First-principles data

## ScZrIn (space group I4mm)
r2SCAN meta-GGA results
C13: 73.88 GPa
C33: 95.80 GPa
C44: 86.06 GPa
Poisson's ratio (Voigt–Reuss–Hill average): 0.291
longitudinal wave speed cL in a polycrystal: 4.745 km/s
transverse elastic wave velocity in the polycrystal: 2.575 km/s

## InGa4N5 (space group I-4)
DFT (PBEsol) results
C13: 140.3 GPa
C33: 248.3 GPa
C44: 132.4 GPa
Poisson's ratio (Voigt–Reuss–Hill average): 0.278
Vickers hardness (empirical model): 13.86 GPa
longitudinal wave speed cL in a polycrystal: 6.846 km/s

## Pt2AgB (space group P-3m1)
r2SCAN meta-GGA results
C13: 159.4 GPa
C33: 203.3 GPa
C44: 61.74 GPa
Drude plasma energy ħω_p averaged over directions: 5.275 eV
unscreened plasma energy in the basal plane: 4.875 eV
c-axis Drude plasma frequency: 5.995 eV

## Rh2PtIn (space group I4/mmm)
DFT (PBEsol) results
C13: 189.1 GPa
C33: 298.6 GPa
C44: 111.9 GPa
Drude plasma energy ħω_p averaged over directions: 3.807 eV
unscreened plasma energy in the basal plane: 3.968 eV
orientationally averaged ρλ figure of merit: 9.621 10⁻¹⁶ Ω m²

## CaAl2Te4 (space group I422)
BEEF-vdW results
C13: 13.77 GPa
C33: 72.88 GPa
C44: 17.43 GPa
Poisson's ratio (Voigt–Reuss–Hill average): 0.322

## RbICl2 (space group R-3m)
DFT-LDA results
C13: 12.98 GPa
C33: 27.06 GPa
C44: 9.89 GPa
Poisson's ratio (Voigt–Reuss–Hill average): 0.317
longitudinal wave speed cL in a polycrystal: 2.727 km/s
transverse elastic wave velocity in the polycrystal: 1.413 km/s

## ordered Mg0.25Cd0.5Zn0.25Te (space group R3m)
DFT (PBEsol) results
C13: 28.07 GPa
C33: 71.94 GPa
C44: 12.55 GPa
Poisson's ratio (Voigt–Reuss–Hill average): 0.340
longitudinal wave speed cL in a polycrystal: 3.398 km/s
transverse elastic wave velocity in the polycrystal: 1.672 km/s

## CrRh (space group P4/mmm)
HSE12 results
C13: 180.3 GPa
C33: 528.4 GPa
C44: 191.2 GPa
Poisson's ratio (Voigt–Reuss–Hill average): 0.252
longitudinal wave speed cL in a polycrystal: 7.208 km/s
transverse elastic wave velocity in the polycrystal: 4.149 km/s

## Li2ThBr6 (space group P-31m)
HSE06+D3(BJ) results
C13: 8.18 GPa
C33: 27.20 GPa
C44: 6.44 GPa
Poisson's ratio (Voigt–Reuss–Hill average): 0.270

## CaBi2S4 (space group R-3m)
rev-vdW-DF2 results
C13: 20.31 GPa
C33: 40.73 GPa
C44: 22.01 GPa
Poisson's ratio (Voigt–Reuss–Hill average): 0.234

## ordered Ga0.8Al0.2As0.2P0.8 (space group R3m)
DFT (PBEsol) results
C13: 39.81 GPa
C33: 166.1 GPa
C44: 43.51 GPa
Poisson's ratio (Voigt–Reuss–Hill average): 0.249
Vickers hardness (empirical model): 7.452 GPa
longitudinal wave speed cL in a polycrystal: 6.038 km/s

## BaVPO6 (space group P312)
DFT (PBEsol) results
C13: 61.32 GPa
C33: 160.2 GPa
C44: 41.12 GPa
Poisson's ratio (Voigt–Reuss–Hill average): 0.323
longitudinal wave speed cL in a polycrystal: 6.423 km/s
transverse elastic wave velocity in the polycrystal: 3.282 km/s

## ordered Mg0.5Zn0.5Sr (space group P4/mmm)
HSE06 hybrid DFT results
C13: 18.24 GPa
C33: 26.70 GPa
C44: 21.04 GPa
Poisson's ratio (Voigt–Reuss–Hill average): 0.265
longitudinal wave speed cL in a polycrystal: 3.412 km/s
transverse elastic wave velocity in the polycrystal: 1.931 km/s

## Ti2AgCu (space group P4mm)
DFT (PBEsol) results
C13: 118.2 GPa
C33: 181.9 GPa
C44: 92.55 GPa
Poisson's ratio (Voigt–Reuss–Hill average): 0.307
longitudinal wave speed cL in a polycrystal: 5.499 km/s
transverse elastic wave velocity in the polycrystal: 2.901 km/s

## ordered Sr0.5Ca0.5O (space group I41/amd)
SOGGA11 results
C13: 44.12 GPa
C33: 145.3 GPa
C44: 56.66 GPa
Poisson's ratio (Voigt–Reuss–Hill average): 0.215
longitudinal wave speed cL in a polycrystal: 5.991 km/s
transverse elastic wave velocity in the polycrystal: 3.610 km/s

## Bi2S2Se (space group R-3m)
rVV10 results
C13: 23.86 GPa
C33: 42.78 GPa
C44: 22.81 GPa
Poisson's ratio (Voigt–Reuss–Hill average): 0.260

## Ir2CdGa (space group P4/mmm)
HSE06 hybrid DFT results
C13: 157.4 GPa
C33: 275.9 GPa
C44: 107.7 GPa
Poisson's ratio (Voigt–Reuss–Hill average): 0.307
longitudinal wave speed cL in a polycrystal: 4.578 km/s
transverse elastic wave velocity in the polycrystal: 2.416 km/s

## Sr2H3Br (space group P-3m1)
BLYP results
C13: 13.11 GPa
C33: 58.83 GPa
C44: 17.16 GPa
Poisson's ratio (Voigt–Reuss–Hill average): 0.270
longitudinal wave speed cL in a polycrystal: 3.846 km/s
transverse elastic wave velocity in the polycrystal: 2.160 km/s

## ordered Mg0.2Zn0.8S (space group R3m)
DFT (PBEsol) results
C13: 45.02 GPa
C33: 132.9 GPa
C44: 23.90 GPa
Poisson's ratio (Voigt–Reuss–Hill average): 0.324
longitudinal wave speed cL in a polycrystal: 5.508 km/s
transverse elastic wave velocity in the polycrystal: 2.812 km/s

## MgPbSSe (space group R3m)
r2SCAN meta-GGA results
C13: 43.15 GPa
C33: 107.3 GPa
C44: 40.19 GPa
Poisson's ratio (Voigt–Reuss–Hill average): 0.273
longitudinal wave speed cL in a polycrystal: 4.186 km/s
transverse elastic wave velocity in the polycrystal: 2.340 km/s

## HfPtPdCu (space group I-4m2)
DFT (PBEsol) results
C13: 167.0 GPa
C33: 302.8 GPa
C44: 97.51 GPa
Drude plasma energy ħω_p averaged over directions: 4.734 eV
unscreened plasma energy in the basal plane: 4.183 eV
c-axis Drude plasma frequency: 5.678 eV

## ordered W0.5Mo0.5N (space group P3m1)
HSE06 hybrid DFT results
C13: 271.2 GPa
C33: 690.2 GPa
C44: 55.49 GPa
Poisson's ratio (Voigt–Reuss–Hill average): 0.373
longitudinal wave speed cL in a polycrystal: 6.178 km/s
transverse elastic wave velocity in the polycrystal: 2.776 km/s

## Zn5SSe4 (space group I-4)
DFT (PBEsol) results
C13: 55.21 GPa
C33: 92.38 GPa
C44: 41.23 GPa
Poisson's ratio (Voigt–Reuss–Hill average): 0.307
longitudinal wave speed cL in a polycrystal: 4.562 km/s
transverse elastic wave velocity in the polycrystal: 2.408 km/s

## BiAlSe3 (space group R3m)
rVV10 results
C13: 19.91 GPa
C33: 45.56 GPa
C44: 10.13 GPa
Poisson's ratio (Voigt–Reuss–Hill average): 0.377